First-principles data

monoclinic zirconia (P2_1/c, No. 14), C_O center, Wyckoff position 4e, coordinated by 3 Zr and 1 O at an average distance of 2.21 Å | r2SCAN (remark: this charge state isn't settled) | shortest C–O bond length, q = +6 1.27 Å | off-center distance of the C dopant, charge state +6 2.28 Å | shortest C–O bond length, q = +1 1.42 Å | off-center distance of the C dopant, charge state +1 1.01 Å
cubic dysprosium oxide, C_i center | r2SCAN (remark: this charge state isn't settled) | shortest C–O bond length, q = +4 1.29 Å | shortest C–O bond length, q = +3 1.36 Å | shortest C–O bond length, q = +2 1.31 Å | shortest C–O bond length, q = 0 1.31 Å
cubic yttrium oxide (Ia-3, No. 206), C_Y center, at the 24d position, 6 × O at ⟨d⟩ = 2.28 Å | r2SCAN | shortest C–O bond length, q = +1 1.28 Å | off-center distance of the C dopant, charge state +1 1.22 Å | shortest C–O bond length, q = -1 1.30 Å | off-center distance of the C dopant, charge state -1 1.75 Å | shortest C–O bond length, q = -2 1.39 Å | off-center distance of the C dopant, charge state -2 1.92 Å